DFT results

[transition-state theory on HSE06-D3(BJ) on r2SCAN+rVV10 geometries] one Br atom on free-standing monolayer h-BN with a six-atom pore (one ring) whose 6 edge atoms are each terminated by one H (remark: not checked against measurements; the atom probably desorbs more easily than it passes; rough, by a factor of ten or more; no tunnelling): decadic logarithm of the rate coefficient in s⁻¹ for surmounting the through-sheet barrier from the landing site at 25 °C = -15.1, decadic logarithm of the rate coefficient in s⁻¹ for surmounting the through-sheet barrier from the landing site at 400 °C = -0.4
[transition-state theory on r2SCAN+rVV10] one F atom on free-standing graphene with a single C vacancy whose 3 rim atoms are replaced by N (remark: not checked against measurements; the atom probably desorbs more easily than it passes; rough, by a factor of ten or more; no tunnelling): decadic logarithm of the rate coefficient in s⁻¹ for surmounting the through-sheet barrier from the landing site at 25 °C = -54.1, log10 of the attempt frequency in s⁻¹ for penetrating the sheet from the landing site, 25 °C = 12.3, decadic logarithm of the rate coefficient in s⁻¹ for surmounting the through-sheet barrier from the landing site at 400 °C = -17.0, log10 of the attempt frequency in s⁻¹ for penetrating the sheet from the landing site, 400 °C = 12.5
[transition-state theory on HSE06-D3(BJ) on r2SCAN+rVV10 geometries] one S atom on free-standing graphene with a single C vacancy whose 3 rim atoms are replaced by N (remark: not checked against measurements; bonds of the sheet break open; the atom probably desorbs more easily than it passes; rough, by a factor of ten or more; no tunnelling): decadic logarithm of the rate coefficient in s⁻¹ for surmounting the through-sheet barrier from the landing site at 25 °C = -42.9, decadic logarithm of the rate coefficient in s⁻¹ for surmounting the through-sheet barrier from the landing site at 400 °C = -11.9
[transition-state theory on RPBE-D3(0) on r2SCAN+rVV10 geometries] one Se atom on free-standing graphene with a divacancy whose 4 rim atoms each carry one H (remark: not checked against measurements; the atom probably desorbs more easily than it passes; rough, by a factor of ten or more; no tunnelling): decadic logarithm of the rate coefficient in s⁻¹ for surmounting the through-sheet barrier from the landing site at 25 °C = -24.5, decadic logarithm of the rate coefficient in s⁻¹ for surmounting the through-sheet barrier from the landing site at 400 °C = -4.1
[transition-state theory on RPBE-D3(0) on r2SCAN+rVV10 geometries] one Cl atom on free-standing monolayer 1H-MoS2 with one S vacancy in the upper face (remark: not checked against measurements; bonds of the sheet break open; new bonds form within the sheet; the guest pulls one of the sheet's atoms from its place; the atom probably desorbs more easily than it passes; rough, by a factor of ten or more; no tunnelling): log10 k_pen (s⁻¹), from where it lands from above, 25 °C = -97.0, log10 k_pen (s⁻¹), from where it lands from above, 400 °C = -36.0
[transition-state theory on HSE06-D3(BJ) on r2SCAN+rVV10 geometries] one Br atom on free-standing graphene with a six-atom hole (one ring) whose 6 rim atoms each carry one H (remark: not checked against measurements; the atom probably desorbs more easily than it passes; rough, by a factor of ten or more; no tunnelling): decadic logarithm of the rate coefficient in s⁻¹ for surmounting the through-sheet barrier from the landing site at 25 °C = -30.8, decadic logarithm of the rate coefficient in s⁻¹ for surmounting the through-sheet barrier from the landing site at 400 °C = -7.2